Simulation summary

PbZrF6 in Cmme, (110) surface, 9.3 Å film / DFT (PBEsol) / surface energy: 0.3 J/m²
cubic IK2O6Y(110) surface in Fm-3m, cubic, 11.6 Å film / r2SCAN+D3(BJ) / surface energy: 1.5 J/m²
tetragonal AuPdZr4(110) surface in P4/mmm, tetragonal, 4.7 Å film / vdW-DF3-opt2 (remark: doubtful: it includes the strain energy of another functional's geometry) / surface energy: 1.9 J/m²
monoclinic EuF7Sn(001) surface in P21, monoclinic, 8.1 Å film / hybrid DFT (HSE06) (remark: doubtful: it includes the strain energy of another functional's geometry) / surface energy: 0.5 J/m²